First-principles data

* Bi$_{2}$InTi$_{5}$ in C2/c, no. 15, neutral In$_{\mathrm{Bi}}$, 32-atom supercell, referenced to the pure elements: LDA (remark: doubtful: it includes the strain energy of another functional's geometry) ΔE$_{f}$ 0.31 eV
* MgTaIr2 in P4/mmm, neutral Ta vacancy, 32-atom cell, from the pure elements: GGA-PBEsol ΔE$_{f}$ 2.43 eV